DFT results

According to r²SCAN+rVV10, a parallel bilayer of MoSe2 with its upper layer shifted 5/12 of the cell's long diagonal from AbA AbA stacking (at +2% biaxial strain, sites lettered from the bottom, anions in capitals, AbA BcB is at 1/3) (remark: not checked against measurements) has an energy relative to AbA BcB stacking of 9.47 meV per unit cell, an interlayer spacing between the facing atomic planes of 3.284 Å and an electrostatic potential step (vacuum above minus below) of -35.1 mV. According to LDA, a bilayer of WSSe (Se-W-S from the bottom) on MoSSe (S-Mo-Se from the bottom) in AbA AbA stacking (sites lettered from the bottom, anions in capitals, strained to a common lattice) (remark: not checked against measurements) has an energy relative to AbA BcB stacking of 62.10 meV per unit cell, an interlayer spacing between the facing atomic planes of 3.823 Å and an electrostatic potential step (vacuum above minus below) of 36.2 mV. At the r²SCAN+rVV10 level, a bilayer of H-MoSTe (Te-Mo-S from the bottom) on WSe2 midway between AbA BcB and AbA CaC stacking (site order bottom to top, uppercase = anion, coherently strained layers) (remark: not checked against measurements) shows an energy relative to AbA BcB stacking of 10.59 meV per unit cell, an interlayer spacing between the facing atomic planes of 3.599 Å and an electrostatic potential step (vacuum above minus below) of -1456.0 mV. According to HSE06-D3(BJ) on r²SCAN+rVV10 geometries, a stack of two identically oriented WSe<sub>2</sub> monolayers with an interlayer registry halfway between AbA BcB and AbA CaC (stacking listed bottom to top, anions in uppercase) (remark: not checked against measurements; sensitive to the layer spacing, which this method didn't relax) has an energy relative to AbA BcB stacking of 30.18 meV per unit cell. According to optB86b-vdW, a WS<sub>2</sub> bilayer in the fully eclipsed AA configuration (AbA AbA) (stacking listed bottom to top, anions in uppercase) (remark: not checked against measurements; sensitive to the choice of valence shells) has an energy relative to AbA BcB stacking of 65.86 meV per unit cell and an interlayer spacing between the facing atomic planes of 3.653 Å. According to r²SCAN+rVV10, a parallel bilayer of MoS2 with its upper layer shifted 5/12 of the cell's long diagonal from AbA AbA stacking (at -4% biaxial strain, sites lettered from the bottom, anions in capitals, AbA BcB is at 1/3) (remark: not checked against measurements) has an energy relative to AbA BcB stacking of 6.88 meV per unit cell, an interlayer spacing between the facing atomic planes of 3.223 Å and an electrostatic potential step (vacuum above minus below) of -26.6 mV.